DFT (r2SCAN) run on Ti3CrMg2S8 [R-3m] finished: average QTAIM charge of Mg = 1.67 e, average QTAIM charge of Cr = 1.41 e, average QTAIM charge of Ti = 1.76 e, average QTAIM charge of S = -1.25 e
DFT (r2SCAN) run on AlGa2ZnLa [I-4m2] finished: average QTAIM charge of La = 1.42 e, average QTAIM charge of Zn = -0.21 e, average QTAIM charge of Ga = -1.15 e, average QTAIM charge of Al = 1.10 e
DFT (r2SCAN) run on ThY3P4 [Cmmm] finished: average QTAIM charge of Y = 1.84 e, average QTAIM charge of Th = 2.00 e, average QTAIM charge of P = -1.88 e
r²SCAN+rVV10 run on LiTlTcCl6 [P-31c] finished: average QTAIM charge of Li = 0.91 e, average QTAIM charge of Tl = 0.81 e, average QTAIM charge of Tc = 1.73 e, average QTAIM charge of Cl = -0.57 e
DFT (r2SCAN) run on Mn8Ge2B3 [Pmmn] finished: average QTAIM charge of Mn = 0.54 e, average QTAIM charge of Ge = -0.83 e, average QTAIM charge of B = -0.88 e
DFT (r2SCAN) run on BaAg2Bi2O6 [C2/m] finished: average QTAIM charge of Ag = 0.53 e, average QTAIM charge of Ba = 1.61 e, average QTAIM charge of Bi = 2.14 e, average QTAIM charge of O = -1.16 e
DFT (r2SCAN) run on ZrNb2Co9 [R-3m] finished: average QTAIM charge of Zr = 1.64 e, average QTAIM charge of Nb = 0.95 e, average QTAIM charge of Co = -0.39 e
r²SCAN+rVV10 run on ScYCa2Te4 [P2/m] finished: average QTAIM charge of Ca = 1.41 e, average QTAIM charge of Y = 1.71 e, average QTAIM charge of Sc = 1.55 e, average QTAIM charge of Te = -1.52 e